Simulation summary

DFT-HSE06 gives Ac2Si2S7 (space group P-1) a computed direct band gap of 3.48 eV and a computed E$_{g}$ (with SOC) of 3.43 eV.

DFT-PBEsol predicts that Rb$_{2}$BeSiTe$_{2}$Se$_{2}$ (space group C2/c) has a volumetric mass density of 4.03 g/cm³ and a ΔE vs. competing phases of 23 meV per atom.

r2SCAN+rVV10 predicts that Rb2MgSiTe2Se2 (space group Fmm2, #42) has a K$_{0}$ of 23 GPa.

r2SCANh predicts that Y$_{6}$Ge$_{2}$RuS$_{14}$ (space group P3) has a heat of formation of -1.77 eV per atom.

r2SCAN (on a learned potential's structures, which DFT didn't relax again where its forces were small, with any size correction from that potential's own relaxations) gives Gd3Al5O12 (space group Ia-3d) a 3D percolation barrier for interstitial H migration of 0.54 eV.

band alignment in G0W0 (on r2SCAN's bands) predicts that the (10-14) surface of TlIn(BO3)2 (space group R-3) has an ionization energy (G0W0) of 8.71 eV and an E$_{vac}$ − E$_{CBM}$ (G0W0, most stable face) of 4.84 eV.

DFT-r2SCAN predicts that Li$_{4}$BiNb$_{3}$O$_{12}$ (space group R3) has a volumetric mass density of 5.45 g/cm³, a ΔE vs. competing phases of 27 meV per atom and an energy of cohesion of 5.52 eV per atom.

r2SCAN+U predicts that RhTiVO6 (space group P42nm) has a net magnetic moment μ of 0.00 μ_B/atom.

HSE06 with spin-orbit coupling where it matters, over all directions gives Ge$_{2}$MoN$_{4}$ (space group P$\bar{6}$m2) (carriers: electrons) an electron band mass of 0.48 mₑ.

DFT-r2SCAN predicts that MnPtAu (space group Imm2) has a net magnetic moment μ of 0.00 μ_B/atom.

r2SCAN+rVV10 gives In13Ge2B2As15S64 (space group P1) a heat of formation of -0.29 eV per atom.

r2SCAN+rVV10 gives the (103) surface plane of Pd$_{2}$Pt$_{5}$Bi (space group I4/mmm) a γ$_{surf}$ of 1.79 J m⁻².